First-principles data

| Crystal | Symmetry | Theory | Result |
|---|---|---|---|
| cubic lanthanum aluminum germanide La4AlGe | F-43m | DFT (r2SCAN) | La 5d partial density of states at the Fermi level per eV per La atom 0.99; La 4f partial density of states at the Fermi level per eV per La atom 0.092; Al 3p partial density of states at the Fermi level per eV per Al atom 0.42; Ge 4s partial density of states at the Fermi level per eV per Ge atom 0.016; Ge 4p partial density of states at the Fermi level per eV per Ge atom 0.22 |
| tetragonal strontium gold gallium germanide SrAu2GaGe | P4/nmm | DFT (r2SCAN) | Sr 4d partial density of states at the Fermi level per eV per Sr atom 0.45; Au 5d partial density of states at the Fermi level per eV per Au atom 0.12; Ga 4s partial density of states at the Fermi level per eV per Ga atom 0.056; Ga 4p partial density of states at the Fermi level per eV per Ga atom 0.44; Ge 4s partial density of states at the Fermi level per eV per Ge atom 0.045; Ge 4p partial density of states at the Fermi level per eV per Ge atom 0.61 |
| YCuGa | C2/m | DFT (r2SCAN) | Y 4d partial density of states at the Fermi level per eV per Y atom 0.69; Cu 3d partial density of states at the Fermi level per eV per Cu atom 0.093; Ga 4s partial density of states at the Fermi level per eV per Ga atom 0.026; Ga 4p partial density of states at the Fermi level per eV per Ga atom 0.44 |
| YScFe4B4 | P4/mmm | DFT (r2SCAN) | Y 4d partial density of states at the Fermi level per eV per Y atom 0.32; Sc 3d partial density of states at the Fermi level per eV per Sc atom 0.43; Fe 3d partial density of states at the Fermi level per eV per Fe atom 0.43; B 2p partial density of states at the Fermi level per eV per B atom 0.18 |
| orthorhombic Cr-Co-Ni compound CrCo2Ni5 | Pbam | DFT (r2SCAN) | Cr 3d partial density of states at the Fermi level per eV per Cr atom 0.99; Co 3d partial density of states at the Fermi level per eV per Co atom 1.07; Ni 3d partial density of states at the Fermi level per eV per Ni atom 0.98 |
| hexagonal La-Ni-In compound LaNi3In2 | P-62m | DFT (r2SCAN) | La 5d partial density of states at the Fermi level per eV per La atom 0.85; La 4f partial density of states at the Fermi level per eV per La atom 0.082; Ni 3d partial density of states at the Fermi level per eV per Ni atom 0.85; In 5s partial density of states at the Fermi level per eV per In atom 0.062; In 5p partial density of states at the Fermi level per eV per In atom 0.50 |
| tetragonal Pd-Cu-Zn compound PdCu2Zn | I-4m2 | DFT (r2SCAN) | Pd 4d partial density of states at the Fermi level per eV per Pd atom 0.15; Cu 3d partial density of states at the Fermi level per eV per Cu atom 0.079; Zn 3d partial density of states at the Fermi level per eV per Zn atom 0.007 |
| tetragonal strontium calcium iron oxide SrCaFeO4 | I4mm | r2SCAN+U | Sr 4d partial density of states at the Fermi level per eV per Sr atom 0.009; Ca 3d partial density of states at the Fermi level per eV per Ca atom 0.007; Fe 3d partial density of states at the Fermi level per eV per Fe atom 0.14; O 2p partial density of states at the Fermi level per eV per O atom 0.10 |
| monoclinic yttrium gallium sulfide Y5GaS5 | C2/m | DFT (r2SCAN) | Y 4d partial density of states at the Fermi level per eV per Y atom 0.15; Ga 4s partial density of states at the Fermi level per eV per Ga atom 0.001; Ga 4p partial density of states at the Fermi level per eV per Ga atom 0.44; S 3p partial density of states at the Fermi level per eV per S atom 0.032 |
| Y3Pt4Ge2 | C2/m | DFT (r2SCAN) | Y 4d partial density of states at the Fermi level per eV per Y atom 0.49; Pt 5d partial density of states at the Fermi level per eV per Pt atom 0.22; Ge 4s partial density of states at the Fermi level per eV per Ge atom 0.037; Ge 4p partial density of states at the Fermi level per eV per Ge atom 0.43 |
| orthorhombic Ca-Mg-Au-Al compound CaMgAuAl | Amm2 | DFT (r2SCAN) | Ca 3d partial density of states at the Fermi level per eV per Ca atom 0.38; Au 5d partial density of states at the Fermi level per eV per Au atom 0.047; Al 3p partial density of states at the Fermi level per eV per Al atom 0.39 |
| orthorhombic thulium nickel germanide TmNiGe | Pnma | DFT (r2SCAN) | Tm 5d partial density of states at the Fermi level per eV per Tm atom 0.45; Ni 3d partial density of states at the Fermi level per eV per Ni atom 0.55; Ge 4s partial density of states at the Fermi level per eV per Ge atom 0.018; Ge 4p partial density of states at the Fermi level per eV per Ge atom 0.38 |
| tetragonal Ca-Pd-Zn compound Ca5Pd4Zn | P4/mmm | DFT (r2SCAN) | Ca 3d partial density of states at the Fermi level per eV per Ca atom 0.21; Pd 4d partial density of states at the Fermi level per eV per Pd atom 0.081; Zn 3d partial density of states at the Fermi level per eV per Zn atom 0.004 |
| rhombohedral Ca-Pd-Zn compound Ca3Pd2Zn7 | R-3m | DFT (r2SCAN) | Ca 3d partial density of states at the Fermi level per eV per Ca atom 0.58; Pd 4d partial density of states at the Fermi level per eV per Pd atom 0.22; Zn 3d partial density of states at the Fermi level per eV per Zn atom 0.008 |
| tetragonal La-Ir-Au-Al compound La2IrAu3Al4 | P-4m2 | DFT (r2SCAN) | La 5d partial density of states at the Fermi level per eV per La atom 0.86; La 4f partial density of states at the Fermi level per eV per La atom 0.074; Ir 5d partial density of states at the Fermi level per eV per Ir atom 0.66; Au 5d partial density of states at the Fermi level per eV per Au atom 0.10; Al 3p partial density of states at the Fermi level per eV per Al atom 0.43 |
| cubic radium europium tungsten oxide Ra2EuWO6 | Fm-3m | DFT (r2SCAN) | Ra 6d partial density of states at the Fermi level per eV per Ra atom 0.007; Eu 5d partial density of states at the Fermi level per eV per Eu atom 0.013; Eu 4f partial density of states at the Fermi level per eV per Eu atom 2.00; W 5d partial density of states at the Fermi level per eV per W atom 0.052; O 2p partial density of states at the Fermi level per eV per O atom 0.010 |
| orthorhombic strontium iridium silicide Sr2IrSi3 | Fmmm | DFT (r2SCAN) | Sr 4d partial density of states at the Fermi level per eV per Sr atom 0.22; Ir 5d partial density of states at the Fermi level per eV per Ir atom 0.56; Si 3p partial density of states at the Fermi level per eV per Si atom 0.34 |
| tetragonal hafnium nickel tin antimonide Hf10NiSnSb4 | I422 | DFT (r2SCAN) | Hf 5d partial density of states at the Fermi level per eV per Hf atom 0.76; Ni 3d partial density of states at the Fermi level per eV per Ni atom 0.85; Sn 5s partial density of states at the Fermi level per eV per Sn atom 0.015; Sn 5p partial density of states at the Fermi level per eV per Sn atom 0.16; Sb 5s partial density of states at the Fermi level per eV per Sb atom 0.009; Sb 5p partial density of states at the Fermi level per eV per Sb atom 0.067 |
| HgSe | Pm-3n | r2SCAN+rVV10 | Hg 5d partial density of states at the Fermi level per eV per Hg atom 0.001; Se 4p partial density of states at the Fermi level per eV per Se atom 0.010 |
| cubic Tb-Ni-Ga compound Tb3Ni6Ga2 | Im-3m | DFT (r2SCAN) | Tb 5d partial density of states at the Fermi level per eV per Tb atom 0.80; Ni 3d partial density of states at the Fermi level per eV per Ni atom 0.46; Ga 4s partial density of states at the Fermi level per eV per Ga atom 0.051; Ga 4p partial density of states at the Fermi level per eV per Ga atom 0.69 |
| CrB-type GaLu | - | DFT (r2SCAN) | Lu 5d partial density of states at the Fermi level per eV per Lu atom 0.77; Lu 4f partial density of states at the Fermi level per eV per Lu atom 0.002; Ga 4s partial density of states at the Fermi level per eV per Ga atom 0.011; Ga 4p partial density of states at the Fermi level per eV per Ga atom 0.26 |
| tetragonal Nb-W-Mo compound NbWMo6 | P4/mmm | DFT (r2SCAN) | Nb 4d partial density of states at the Fermi level per eV per Nb atom 0.29; W 5d partial density of states at the Fermi level per eV per W atom 0.26; Mo 4d partial density of states at the Fermi level per eV per Mo atom 0.38 |
| monoclinic copper platinum telluride CuPtTe4 | P2/m | r2SCAN+rVV10 | Cu 3d partial density of states at the Fermi level per eV per Cu atom 0.35; Pt 5d partial density of states at the Fermi level per eV per Pt atom 0.14; Te 5s partial density of states at the Fermi level per eV per Te atom 0.015; Te 5p partial density of states at the Fermi level per eV per Te atom 0.63 |
| hexagonal Zr2PN | P6_3/mmc | DFT (r2SCAN) | Zr 4d partial density of states at the Fermi level per eV per Zr atom 0.24; P 3p partial density of states at the Fermi level per eV per P atom 0.029; N 2p partial density of states at the Fermi level per eV per N atom 0.026 |